Simulation summary

Compound, System, Method, Remark, Highest occupied level of the slab's upper half (relative to vacuum) [eV], Lowest unoccupied level of the slab's upper half (relative to vacuum) [eV]
initially bare amorphous-phase HfO2 with 0.8 × 10¹⁴ S atoms/cm² incorporated in place of O, 1.20 nm² surface cell, HSE06//r2SCAN+rVV10, one patch of a glass that a learned potential made, -7.42, -2.45
"a rearranged form of amorphous Al2O3 with OH, after replacing 5.4 OH per nm² by Br", 1.11 nm² cell, HSE06//r2SCAN+rVV10, "a rebuilt layer, which a real surface needn't reach; one patch of a glass that a learned potential made", -7.91, -3.27
"rearranged form of α-cristobalite SiO2(101) with NH2, after replacing 0.6 NH2 per nm² by Cl", 1.63 nm² surface cell, HSE06//r2SCAN+rVV10, "the surface is metastable, as it has a lower form", -6.51, -0.66
"Cl-covered InP(110) at a coverage of 12.2 Cl atoms/nm², starting from the clean surface", 1.47 nm² surface cell, r2SCAN+rVV10, "a rebuilt layer, which a real surface needn't reach; this method missed its lab check on level shifts", -7.03, -5.59
"HCl-covered rutile SnO2(110) (7.0 HCl/nm², initially bare)", 1.29 nm² surface cell, HSE06//r2SCAN+rVV10, "a rebuilt layer, which a real surface needn't reach; sensitive to the slab's thickness", -8.09, -5.69
"GaN(10-10) from a bare start, with 2.0 N per nm² substituted, each by 3 Cl", 0.99 nm² surface cell, HSE06//r2SCAN+rVV10, -, -8.39, -4.43
HCl/β-Si3N4(10-10) (3.0 molecules nm⁻² adsorbed on the clean surface), 1.32 nm² surface cell, r2SCAN+rVV10, "a rebuilt layer, which a real surface needn't reach", -5.85, -2.39
"AlN(0001), with NH2 on three in four of the top Al atoms and NH3 on the rest, after adsorbing 6.0 HF per nm²", 1.00 nm² cell, HSE06//r2SCAN+rVV10, the polar slab has an unscreened field, -5.77, -0.79
rearranged surface-fluorinated rutile TiO2(110) slab (terminal F_t and bridging F_br) with HF adsorbed at an areal density of 5.2 nm⁻², 1.15 nm² surface cell, HSE06//r2SCAN+rVV10, "a rebuilt layer, which a real surface needn't reach; sensitive to the slab's thickness", -9.80, -5.60
"hydroxylated (010) face of beta-Ga2O3, originally bearing 5.8 terminal and 5.8 bridging OH per square nanometer, of which 11.6 per square nanometer are replaced by fluorine", 1.37 nm² surface cell, HSE06//r2SCAN+rVV10, "a rebuilt layer, which a real surface needn't reach", -10.49, -5.83
"Si(100)-(2×1) passivated with one H per dimer atom, in which 0.8 H/nm² have been swapped for F", 1.18 nm² surface cell, r2SCAN+rVV10, this method missed its lab check on level shifts, -5.40, -3.98
"initially bare amorphous InGaZnO4, after replacing 0.9 O per nm² by 2 Cl each", 1.16 nm² cell, r2SCAN+rVV10, one patch of a glass that a learned potential made, -7.31, -5.47
"Si0.5Ge0.5(100)-(2×1), with one H on each dimer atom, after adsorbing 6.5 O per nm²", 1.23 nm² cell, r2SCAN+rVV10, "a rebuilt layer, which a real surface needn't reach; one random arrangement of the alloy; this method missed its lab check on level shifts", -5.31, -3.59
"surface-hydroxylated hexagonal La2O3(0001) with a rearranged, OH-bearing structure, after replacement of 0.8 × 10¹⁴ OH/cm² with F", 1.20 nm² surface cell, r2SCAN+rVV10, -, -4.69, -0.76
"hydroxylated wz-ZnO(0001) with a bridging OH density of 5.6 nm⁻², after 1.8 nm⁻² of the OH were replaced by Br", 1.08 nm² surface cell, HSE06//r2SCAN+rVV10, "a rebuilt layer, which a real surface needn't reach; the polar slab has an unscreened field", -6.55, -3.61
"4H-SiC(0001), with one OH on each top Si atom", 0.98 nm² surface cell, HSE06//r2SCAN+rVV10, on the hexagonally stacked one of this polytype's two terraces, -6.44, -2.91